HSE run on In2SnTe (space group I-42d) finished: theoretical Eg = 0.34 eV